Pd-Bi compound Pd5Bi6 (space group Immm) | r²SCAN | average Bader volume per Pd atom 19.6 Å3 | average Bader volume per Bi atom 25.6 Å3
strontium ytterbium aluminum oxide (SrYbAl3O7) (space group Cmm2) | r²SCAN | average Bader volume per Sr atom 16.9 Å3 | average Bader volume per Yb atom 13.0 Å3 | average Bader volume per Al atom 3.5 Å3 | average Bader volume per O atom 16.2 Å3
RaSbO2Cl (space group Cmcm) | r²SCAN | average Bader volume per Ra atom 28.7 Å3 | average Bader volume per Sb atom 21.3 Å3 | average Bader volume per O atom 15.2 Å3 | average Bader volume per Cl atom 31.9 Å3
Mg-Ta-Ru compound MgTa4Ru5 (space group P4/mmm) | r²SCAN | average Bader volume per Mg atom 5.3 Å3 | average Bader volume per Ta atom 13.3 Å3 | average Bader volume per Ru atom 19.6 Å3
Y-Ru-Rh compound Y4RuRh2 (space group I4/mmm) | r²SCAN | average Bader volume per Y atom 16.8 Å3 | average Bader volume per Ru atom 30.4 Å3 | average Bader volume per Rh atom 30.0 Å3
C5H9N3 (space group P21/c) | r2SCAN+rVV10 | average Bader volume per C atom 7.1 Å3 | average Bader volume per H atom 5.5 Å3 | average Bader volume per N atom 13.2 Å3
Ru-Rh-Pt compound RuRh3Pt12 (space group P4/mmm) | r²SCAN | average Bader volume per Ru atom 13.1 Å3 | average Bader volume per Rh atom 13.4 Å3 | average Bader volume per Pt atom 15.5 Å3
Mg-Rh-Bi compound MgRhBi (space group F-43m) | r²SCAN | average Bader volume per Mg atom 6.6 Å3 | average Bader volume per Rh atom 27.2 Å3 | average Bader volume per Bi atom 30.4 Å3
La-Co-Ag compound La4Co2Ag5 (space group P2/m) | r²SCAN | average Bader volume per La atom 23.4 Å3 | average Bader volume per Co atom 18.8 Å3 | average Bader volume per Ag atom 26.5 Å3
potassium uranium sulfide (K4US5) (space group I4) | r2SCAN+rVV10 | average Bader volume per K atom 21.2 Å3 | average Bader volume per U atom 18.9 Å3 | average Bader volume per S atom 35.8 Å3
K2NaRhH6 (space group P-3m1) | r²SCAN | average Bader volume per K atom 22.5 Å3 | average Bader volume per Na atom 11.0 Å3 | average Bader volume per Rh atom 18.0 Å3 | average Bader volume per H atom 12.7 Å3
Sr2OI2 (space group Ibam) | r2SCAN+rVV10 | average Bader volume per Sr atom 19.9 Å3 | average Bader volume per O atom 17.2 Å3 | average Bader volume per I atom 49.6 Å3
lithium silver neptunium sulfide (Li3AgNp2S6) (space group C2/m) | r²SCAN | average Bader volume per Li atom 3.9 Å3 | average Bader volume per Ag atom 18.4 Å3 | average Bader volume per Np atom 18.9 Å3 | average Bader volume per S atom 28.9 Å3
Y4AuInO (space group Cmcm) | r²SCAN | average Bader volume per Y atom 17.4 Å3 | average Bader volume per Au atom 41.5 Å3 | average Bader volume per In atom 43.0 Å3 | average Bader volume per O atom 13.5 Å3
Tl2Ag2Se3S (space group C2) | r2SCAN+rVV10 | average Bader volume per Tl atom 26.1 Å3 | average Bader volume per Ag atom 23.4 Å3 | average Bader volume per Se atom 31.5 Å3 | average Bader volume per S atom 27.4 Å3
sodium lithium osmium chloride (NaLiOsCl6) (space group P-31c) | r²SCAN | average Bader volume per Na atom 9.6 Å3 | average Bader volume per Li atom 3.6 Å3 | average Bader volume per Os atom 13.8 Å3 | average Bader volume per Cl atom 30.1 Å3
La(CN2)Br (space group P21/m) | r²SCAN | average Bader volume per La atom 19.5 Å3 | average Bader volume per C atom 5.7 Å3 | average Bader volume per N atom 15.4 Å3 | average Bader volume per Br atom 29.1 Å3
La-Pd-Zn-Al compound LaPdZn2Al (space group Imm2) | r²SCAN | average Bader volume per La atom 22.6 Å3 | average Bader volume per Pd atom 26.1 Å3 | average Bader volume per Zn atom 18.5 Å3 | average Bader volume per Al atom 12.8 Å3
scandium silicide (ScSi) (space group Cmcm) | r²SCAN | average Bader volume per Sc atom 11.9 Å3 | average Bader volume per Si atom 24.4 Å3
Li3Ra2TaN4 (space group C2/c) | r²SCAN | average Bader volume per Li atom 3.4 Å3 | average Bader volume per Ra atom 28.8 Å3 | average Bader volume per Ta atom 12.1 Å3 | average Bader volume per N atom 20.6 Å3
Ba-Ca-Mg-Rh compound BaCa2MgRh (space group P4/mmm) | r²SCAN | average Bader volume per Ba atom 39.7 Å3 | average Bader volume per Ca atom 19.5 Å3 | average Bader volume per Mg atom 18.8 Å3 | average Bader volume per Rh atom 66.2 Å3
thallium zirconium sulfide (Tl2ZrS3) (space group P21/m) | r2SCAN+rVV10 | average Bader volume per Tl atom 28.9 Å3 | average Bader volume per Zr atom 12.7 Å3 | average Bader volume per S atom 27.1 Å3
niobium rhenium silicide (NbReSi) (space group Ima2) | r²SCAN | average Bader volume per Nb atom 13.1 Å3 | average Bader volume per Re atom 18.1 Å3 | average Bader volume per Si atom 13.7 Å3
C6H4F2O (space group P212121) | r2SCAN+rVV10 | average Bader volume per C atom 9.9 Å3 | average Bader volume per H atom 4.9 Å3 | average Bader volume per O atom 15.0 Å3 | average Bader volume per F atom 15.7 Å3